1. Si, Zn substitutional (ZnSi), charge -1, spin 1/2, about Cs symmetry, nucleus: Si with 3 Si at 2.33 to 2.36 Å and 1 Zn at 2.36 Å, 3.87 Å from the atom with the most spin, mean of 2 alike: r²SCAN on HSE06 geometries net spin on the atom (in its Voronoi cell) 0.037 electrons
2. 4H-SiC [P6_3mc], Mg on the Si site neighboring a missing C atom (MgSi–VC), 4H polytype, charge +1, spin 1/2, on the hexagonal site of Si and the quasi-cubic site of C, about C1 symmetry, nucleus: Si with 4 C at 1.86 to 1.89 Å, 1.86 Å from the atom with the most spin: DFT-HSE06 net spin on the atom (in its Voronoi cell) 0.001 electrons, net s spin on the atom (in its PAW sphere) -0.003 electrons, net p spin on the atom (in its PAW sphere) -0.008 electrons, net d spin on the atom (in its PAW sphere) 0.008 electrons
3. C [Fd-3m], C vacancy (VC), charge -2, spin 1, about C3v symmetry, nucleus: C with 4 C at 1.53 to 1.55 Å, 2.44 Å from the atom with the most spin, mean of 3 alike: r²SCAN on HSE06 geometries net spin on the atom (in its Voronoi cell) 0.028 electrons
4. rutile GeO2, F on the O site neighboring a missing Ge atom (FO–VGe), charge -2, spin 1/2, about Cs symmetry, nucleus: F with 2 Ge at 1.90 to 1.91 Å, part of the defect, 3.97 Å from the atom with the most spin: PBEsol on HSE06 geometries net spin on the atom (in its Voronoi cell) 0.000 electrons
5. low quartz (SiO2), Ga on the Si site (GaSi), charge +1, spin 1, about C1 symmetry, nucleus: Si with 4 O at 1.58 to 1.69 Å, 1.69 Å from the atom with the most spin, the higher in isotropic coupling's size of 2 such: DFT-HSE06 (remark: HSE06, which gave the structure, may spread the hole too far) net spin on the atom (in its Voronoi cell) -0.015 electrons, net s spin on the atom (in its PAW sphere) -0.004 electrons, net p spin on the atom (in its PAW sphere) -0.011 electrons, net d spin on the atom (in its PAW sphere) -0.003 electrons
6. m-HfO2, oxygen divacancy (VO–VO), charge -1, spin 1/2, on the O site with 4 Hf at a mean 2.20 Å and the O site with 4 Hf at a mean 2.20 Å, about Ci symmetry, nucleus: Hf with 6 O at 2.05 to 2.26 Å, 3.42 Å from the atom with the most spin, mean of 2 alike: PBEsol on HSE06 geometries net spin on the atom (in its Voronoi cell) 0.020 electrons
7. beta-Si3N4, Cr on the Si site (CrSi), charge 0, spin 1, about Cs symmetry, nucleus: Si with 4 N at 1.73 to 1.74 Å, 2.98 Å from the atom with the most spin: PBEsol on HSE06 geometries net spin on the atom (in its Voronoi cell) 0.006 electrons